{"compound": "double perovskite Ba2LuTaO6", "method": "DFT-r2SCAN", "remark": "has imaginary modes", "electronic contribution to the dielectric constant": 4.34, "ionic permittivity": 33.5, "refractive index": 2.08, "birefringence magnitude": 0.000, "reflectance in the transparent region below the gap": 0.123, "high-frequency polarizability α_∞ [Å³ per formula unit]": 18.5}